Computed values

Q: What does r²SCAN on r²SCAN+rVV10 geometries give for a C atom (in C4F6; bonded to 2 C and F) of reacted hexafluorobutadiene (inserted into a surface Ge-Si bond) on Si0.5Ge0.5(100), with OH on each dimer's Si and H on its Ge, on alternate sides of the row (coverage 0.82 per nm²) (remark: one random arrangement of the alloy; other products may be lower; less sure, as electrons probably drifted into a level that the hole pulls down)?
A: The Bader charge of C (with the core hole, counting its charge) is -0.52 e and the adsorbate's gain of Bader electrons with the core hole (which overstates the charge transfer) is 0.31.

Task: estimate the r2SCAN result for the hydrogen–titanium complex (H_i–Ti_Si) in 4H-SiC (polytype 4H, defect charge -1, Si position with 4-fold C coordination at 1.88-1.89 Å).
Answer: Bader charge of C (one atom 3.5 Å from the defect's centre) -2.73 e and Bader charge of C (mean over 2 atoms 4.2 Å from the defect's centre) -2.73 e

Task: estimate the r²SCAN on r²SCAN+rVV10 geometries result for a C atom (in a molecule with no bond to the surface; bonded to 3 H and C) of intact adsorbed Si(nPr)(OMe)3 on β-Si3N4(0001) (6.0 NH2/nm², 6.0 NH/nm²) (at a coverage of 0.67/nm²).
Answer: Bader charge of C (ground state) -0.03 e, Bader charge of C (with the core hole, counting its charge) -1.11 e and adsorbate's gain of Bader electrons with the core hole (which overstates the charge transfer) 0.05

Q: What does r²SCAN on r²SCAN+rVV10 geometries give for a C atom (bonded to 3 H and C; C-C 1.49 Å) of intact adsorbed acetylacetone (enol) on bare (010) β-Ga2O3 (at a coverage of 0.73/nm²) (remark: the surface is metastable, as it has a lower form; at best metastable, as a reacted form is lower; a bond of the surface opens)?
A: The Bader charge of C (ground state) is -0.07 e, the Bader charge of C (with the core hole, counting its charge) is -1.15 e and the adsorbate's gain of Bader electrons with the core hole (which overstates the charge transfer) is 0.20.

Q: What does r²SCAN on r²SCAN+rVV10 geometries give for a C atom (in C8H17FeN2; bonded to 2 N and C) of the adsorbed product of the step O-H* + Fe(iPr-amd)2 → O-Fe(iPr-amd)* + HiPr-amd (iPr-amd = N,N'-diisopropylacetamidinato) on OH-terminated α-cristobalite SiO2(101) bearing 4.9 single Si–OH groups per square nanometer (at a coverage of 0.61/nm²) (remark: the product may have lower forms)?
A: The Bader charge of C (ground state) is 1.18 e.

Q: What does r²SCAN on r²SCAN+rVV10 geometries give for a C atom (bonded to H and 2 C) of intact adsorbed hexafluoroacetylacetone (enol) on clean Ge(100)-p(2×2) surface with asymmetric dimers (at a coverage of 0.78/nm²)?
A: The Bader charge of C (ground state) is -0.07 e, the Bader charge of C (with the core hole, counting its charge) is -1.21 e and the adsorbate's gain of Bader electrons with the core hole (which overstates the charge transfer) is 0.32.

Task: estimate the r²SCAN on r²SCAN+rVV10 geometries result for a C atom (bonded to 3 H and N; one of 4 alike) of intact adsorbed W(NtBu)2(NMe2)2 on bare, unpassivated (100) MgO (at a coverage of 0.57/nm²).
Answer: Bader charge of C (ground state) 0.35 e, Bader charge of C (with the core hole, counting its charge) -0.80 e, adsorbate's gain of Bader electrons with the core hole (which overstates the charge transfer) 0.12 and range of the initial-state C 1s shifts over the like atoms (highest less lowest) 0.21 eV

Q: What does r²SCAN on r²SCAN+rVV10 geometries give for a C atom (in C6H18N3Zr; bonded to 3 H and N; one of 6 alike) of the adsorbed product of the step Zr(NMe2)4 → Zr(NMe2)3* + NMe2* on clean (10-10) surface of wurtzite ZnO (at a coverage of 0.75/nm²) (remark: the product may have lower forms)?
A: The Bader charge of C (ground state) is 0.34 e, the Bader charge of C (with the core hole, counting its charge) is -0.72 e, the adsorbate's gain of Bader electrons with the core hole (which overstates the charge transfer) is 0.23 and the range of the initial-state C 1s shifts over the like atoms (highest less lowest) is 0.22 eV.